DFT results

1. TiSi2 in Fddd, random substitution of titanium by rhenium, 2.9 per 100 lattice sites, or 9% of the Ti sites: DFT (PBEsol) typical Re–Re NN distance 4.42 Å, typical distance d(Re–Ti) to the closest Ti atom 3.16 Å, typical distance d(Re–Si) to the closest Si atom 2.53 Å, typical Ti–Ti NN distance 3.16 Å, typical distance d(Ti–Si) to the closest Si atom 2.52 Å, typical Si–Si NN distance 2.50 Å
2. GeSe glass, reaction Ge-Se + NH3 → Ge-NH2 + H-Se of one molecule with one Ge-Se bond, at one 2.4 Å bond picked as typical, with the attacked Ge bonded to 2 Se and 2 Ge, and the leaving Se to 2 Ge at an angle of 96° to the bond: r2SCAN+rVV10 (remark: a learned potential made the glass; other bonds change too) zero-point energy correction to the pre-reaction complex energy (relative to the free gas and the empty glass) 0.10 eV
3. 4H-SiC in P63mc, O–Ti complex (O(i)–Ti(Si)), 4H polytype, charge 0, on the C site with 4 Si at 1.88 to 1.90 Å and the Si site with 4 C at 1.88 to 1.89 Å: DFT (r2SCAN) Si Bader charge averaged over 2 atoms located 2.9 Å from the center of the defect 2.73 e, QTAIM charge of a single C atom 3.3 Å away from the defect centre -2.72 e, C Bader charge averaged over 2 atoms located 3.6 Å from the center of the defect -2.75 e, Si Bader charge averaged over 2 atoms located 3.7 Å from the center of the defect 2.74 e
4. Sn diffusion along the coincident-site Mo(110)/TiN(111) heterointerface (Ti-terminated TiN), matched at 14:13 surface cells, rotated by 0.8°, TiN strained by 0.2% and -2.7%: DFT (PBEsol) (remark: the same calculation in r2SCAN missed its lab check; an idealized interface) Em of the substitutional Sn–Mo vacancy pair along [-111] 1.76 eV, Em of the substitutional Sn–Mo vacancy pair along [1-12] 1.76 eV